[r2SCAN+rVV10] YGaTe2 [R-3m]: volume per atom = 31 A^3/atom
[r²SCAN] SnZn2Ti(110) surface [P4/mmm, #123]: specific surface energy = 1.0 J m⁻²